the reaction HN(CH3)2* → N(CH3)2* + H* on Mo(321) by optB88-vdW//rev-vdW-DF2 (remark: not checked against measurements) => reaction energy with each species adsorbed separately -1.21 eV
the reaction RuO3(OH)* → RuO3* + OH* on Ru(10-15) by RPBE//rev-vdW-DF2 (remark: this method puts whole depositions too far uphill) => reaction energy with each species adsorbed separately -0.85 eV